First-principles data

Q: What does LDA give for zinc monoxide [P42/mnm]?
A: The total energy per atom referenced to the wurtzite (B4) structure is 36.31 meV atom⁻¹.

Q: What does GFN1-xTB (tight binding) give for B1 aluminum monophosphide?
A: The total energy per atom referenced to the wurtzite (B4) structure is 179.1 meV atom⁻¹.

Q: What does GGA-PBE give for BeTe [F-43m]?
A: The total energy per atom referenced to the wurtzite (B4) structure is -1.74 meV atom⁻¹.

Task: estimate the PET-OMat-S+D3(BJ) (machine-learned potential) result for AlN [Fm-3m].
Answer: total energy per atom referenced to the wurtzite (B4) structure 106.1 meV atom⁻¹

Task: estimate the revPBE result for rocksalt indium mononitride (remark: doubtful: it includes the strain energy of another functional's geometry).
Answer: total energy per atom referenced to the wurtzite (B4) structure 229.7 meV atom⁻¹

Q: What does r²SCAN give for moissanite-6H (carborundum) (starting from the P63mc structure) (remark: doubtful: it includes the strain energy of another functional's geometry)?
A: The total energy per atom referenced to the wurtzite (B4) structure is -3.87 meV atom⁻¹.

Task: estimate the GGA-PBE result for rock-salt GaN [Fm-3m].
Answer: total energy per atom referenced to the wurtzite (B4) structure 479.3 meV atom⁻¹

Q: What does GGA-PBE give for cadmoselite (cadmium(II) selenide) (Cmc21 symmetry before relaxation)?
A: The total energy per atom referenced to the wurtzite (B4) structure is 0.00 meV atom⁻¹.